DFT results

Compound; Symmetry; Case; Method; Remark; Result; experiment
Nd2Co3Al9; Cmcm, no. 63; neutral Co vacancy, Wyckoff position 8e at (0.33, 0, 0), Co-rich limit; r²SCAN; -; formation energy E_f 2.2 eV; -
ScxMn1−xSe (x = 0.75); Fm-3m, no. 225; randomly substituted solid solution; r²SCAN; -; "mean Sc–Se NN distance 2.74 Å; mean Mn–Se NN distance 2.70 Å"; -
CuBSeS(011) slab; I212121, no. 24; outermost layer S, subsurface B, from the bulk band edges; HSE; -; E_vac − E_VBM 6.0 eV; -
Ag2BeGeSe4; I-4, no. 82; vanadium-on-Ge substitution; r2SCAN with HSE06 band edges; -; "no. of unpaired e⁻ (charge +1) 0.00; no. of unpaired e⁻ (charge 0) 1; no. of unpaired e⁻ (charge -1) 2"; -
MgHf3N4; Pm-3m, no. 221; -; r²SCAN; -; "Fermi-level density of states g(E_F) in the presence of SOC 0.14 per eV per atom; spin-orbit-corrected cohesive energy E_coh 6.69 eV per atom"; -
SrAl2(PO4)2F2; P212121, no. 19; neutral O vacancy, Wyckoff position 4a at (0.21, 0.53, 0.95), O-rich limit; r²SCAN; -; formation energy E_f 5.1 eV; -
reidite (ZrSiO4); -; Mn-on-Zr substitution; HSE; -; "charge-state transition level (2+/+) referenced to the VBM 0.28 eV; charge-state transition level (2+/+) under the CBM 5.70 eV; charge-state transition level (+/0) referenced to the VBM 0.39 eV; charge-state transition level (+/0) under the CBM 5.59 eV; charge-state transition level (0/−) referenced to the VBM 1.08 eV; charge-state transition level (0/−) under the CBM 4.90 eV"; -
K3Na2SnP3; Cmce; Na vacancy, site 8d at 0.08 0 0, in the growth that favours it most; r2SCAN+rVV10 with HSE06 band edges; further charges may be stable; "formation energy at the VBM for charge state 0 1.25 eV; formation energy at the VBM for charge state -1 1.85 eV"; -
CuAlTe2(001) slab; Pm, no. 6; outermost layer Te, subsurface CuAl; r2SCAN+rVV10; -; "surface energy γ̄ (mean of top and bottom surfaces) 0.15 J m-2; cleavage energy 18.7 meV/Å²; isotropic part of the mean tensile surface stress 0.0 N/m"; -
MoO2; R3m, no. 160; -; r2SCAN+U+rVV10; -; "E_hull 299 meV atom⁻¹; mass per unit volume 6.33 g/cm³"; MoO2 (monoclinic (distorted rutile), P21/c): density 6.5 g/cm³
O3-KCrO2(10-11) slab; -; outermost layer a half-occupied layer of K, subsurface O, from the bulk band edges; HSE; The ionisation energy lies outside the usual range, so it may be wrong; electron affinity χ -2.0 eV; -
Mn3WO6(02-21) slab; R-3, no. 148; outermost layer O, subsurface Mn2O, from the bulk band edges; r2SCAN+U; -; E_vac − E_VBM 5.1 eV; -
C6H4Ag2N2O5; P21/c, no. 14; self-localized hole; r2SCAN+rVV10; -; "energy gain upon self-trapping 0.75 eV; trap level above the valence band edge 1.60 eV; structural distortion energy ΔE_dist 0.85 eV; activation energy for hopping 0.37 eV"; -
(AlxY1−x)2O3 (x = 0.875); R-3c, no. 167; randomly substituted solid solution; r²SCAN; -; V/N 9 Å^3/atom; -
La3Pd4Zn4(011) slab; Immm, no. 71; outermost layer LaZn, subsurface Pd; r²SCAN; -; electron work function 3.0 eV; -
ordered CuIn0.5Ga0.5O2; P-3m1, no. 164; Si-on-Ga substitution; r2SCAN with HSE06 band edges; -; "charge-state transition level (+/0) referenced to the VBM 1.79 eV; charge-state transition level (+/0) under the CBM 0.08 eV"; -